{"compound": "Ru", "space_group": "No. 194", "system": "Ga substituting for Ru at the basal ⟨a⟩ edge dislocation, Burgers vector b = 1/3⟨11-20⟩, dislocation line ∥ ⟨1-100⟩, glide plane (0001), defect spacing along the line 9.3 Å", "method": "RPBE on PBEsol geometries", "remark": "the same calculation in r2SCAN missed its lab check in other metals", "binding energy to the dislocation (positive if they attract) [eV]": 1.24}
{"compound": "Rh", "space_group": "Fm-3m", "system": "Ir on Rh's site at the 1/2⟨110⟩ edge dislocation, Burgers vector 1/2⟨110⟩, line along ⟨112⟩, glide plane (111), one defect per 9.3 Å of line", "method": "GGA-PBEsol", "remark": "the same calculation in r2SCAN missed its lab check in other metals; only the best place tried, as it's hardly bound or is repelled", "binding energy to the dislocation (positive if they attract) [eV]": 0.02}